Simulation summary

formula & symmetry & case & theory & result \\
\hline
tetragonal Bi$_2$MgO$_6$ (magnesium bismuthate) & P4$_2$/mnm & - & r2SCAN meta-GGA & electronic contribution to the dielectric constant from r2SCAN 6.02 \\
hexagonal SSe$_3$W$_2$ & P6$_3$/mmc & - & r2SCAN meta-GGA & ΔH$_f$ -0.68 eV per atom \\
tetragonal SSbTa$_8$ & P4mm & - & r2SCAN meta-GGA & calculated VBM–CBM gap 0.00 eV \\
tetragonal GeVZr & P4/nmm & (001) facet & r2SCAN meta-GGA & surface formation energy 2.07 J m⁻² \\